DFT results

## amorphous InGaZnO4 (cooled at 3 K/ps), Ga atom (bonded to 4 O; 3.63 Å from the defect) at an O vacancy (charge 0; the missing O was bonded to 1 In and 2 Ga; nearest metals Ga at 1.7 Å, In at 1.9 Å, Ga at 2.4 Å, In at 3.3 Å and Ga at 3.4 Å)
r2SCAN meta-GGA results
remark: not checked against measurements; a learned potential made the glass; with the core hole its sign may differ
initial-state Ga 1s binding-energy shift (relative to its element's mean in the defect-free film): 0.20 eV
initial-state Ga 1s binding-energy shift (relative to the same atom without the defect): -0.21 eV